According to DFT (r2SCAN), a slab cut parallel to the (100) plane of AgAl$_{3}$ (approximately 10 Å thick, {111} in cubic notation) has a DOS within ~0.2 eV of E$_{F}$ of 0.335 states/eV per atom.
According to DFT-PBE, a V$_{La}^{0}$ center in Pu2C3-type dilanthanum tricarbide (40-atom simulation cell) has an avg. 1NN radial relaxation around the defect (+ outward, − inward) of 0.211 Å and a largest displacement magnitude among host-lattice atoms of 0.363 Å.
According to PET-MAD-S 1.6 (machine-learned potential), PbSnSeTe [R3m, #160] has a V/N of 31 Å³ per atom.
At the SevenNet-l3i5 (machine-learned potential) level, Cd3Mg2ZnTe6 [P31m] shows a polycrystalline shear wave velocity of 1.584 km s⁻¹ and a Debye temperature from elastic constants of 162.5 K.
At the DFT-PBE level, the (100) surface of FeCoSi2 [P21] (4.4 Å film) shows a work function φ of 4.5 eV.
According to DFT-PBEsol, a V$_{Cu}^{0}$ center in delafossite LaCuO$_{2}$ [R$\bar{3}$m, #166] (supercell size: 32 atoms, reference: pure elements) has a ΔE$_{f}$ of 1.5 eV.
At the PET-OMat-S (machine-learned potential) level, a V$_{Zr}^{0}$ center in ZrTi$_{2}$N$_{3}$ [I4/mmm, #139] (supercell size: 30 atoms, reference: pure elements) shows a ΔE$_{f}$ of 3.3 eV.
According to DFT-PBEsol, the (111) AuSn$_{2}$ surface [Fm$\bar{3}$m, #225] (slab thickness = 15.4 Å) has a work function φ of 4.1 eV.
According to hybrid DFT (HSE06), CsKPdBr$_{4}$ [Pmmm, #47] (remark: doubtful: it includes the strain energy of another functional's geometry) has a mixing enthalpy with respect to P4/mmm K$_{2}$PdBr$_{4}$ and P4/mmm Cs$_{2}$PdBr$_{4}$ of 4.633 meV/atom.
According to DFT-PBEsol, MgSn$_{3}$O$_{4}$ [P2$_{1}$/m, #11] has a m$_{h}$* (harmonic average over directions) of 6.223 m0.
According to DFT-PBEsol, chromium mononitride [I4/mmm, #139] has a DOS within ~0.4 eV of E$_{F}$ of 0.648 states/eV per atom and a maximum atom-resolved spin moment of 1.873 μ_B. In the lab, CrN (phase not stated) shows an ordered moment of 2.36 μB (for Cr, 4.2 K, low-temperature distorted phase, neutron diffraction).
At the LDA (VWN) level, Ag$_{3}$In [P$\bar{6}$m2, #187] shows a computed E$_{g}$ of 0.0 eV.
At the DFT-PBEsol level, a slab cut parallel to the (110) plane of NaBi (film thickness ~12 Å, {100}-oriented with respect to the parent cubic axes, Li in place of the outermost Na) shows an average nearest-neighbor distance ⟨d$_{NN}$⟩ of 3.243 Å, a vertical distance between the top and bottom atoms of 9.569 Å and a nearest-neighbour distance from a substitution site to the rest of the slab of 3.152 Å.
At the DFT-PBEsol level, AlIn$_{3}$Sb$_{3}$As [R3m, #160] (remark: doubtful: the gap is so narrow that the bands may be crossed or inverted) shows a computed E$_{g}$ of 0.1 eV.
At the DFT-PBEsol level, CrMoB4 [Immm] shows a DOS within ~0.4 eV of E$_{F}$ of 0.540 states/eV per atom, a degree of spin polarisation around E$_{F}$ of 29.18 %, a maximum atom-resolved spin moment of 1.424 μ_B, an isotropically averaged Drude plasma energy of 5.298 eV, a directionally averaged resistivity–mean free path product of 8.147 10⁻¹⁶ Ω m² and a mixing enthalpy with respect to P6/mmm MoB$_{2}$ and P6/mmm CrB$_{2}$ of 14.97 meV/atom.
According to PET-OMAD-S (machine-learned potential), the (001) surface of In [Fm-3m] (9.2 Å film) has a surface formation energy of 0.4 J m-2. As measured, In (phase not stated) has a mean surface energy of 0.674 J/m² (high temperature, printed temperature unit doubtful).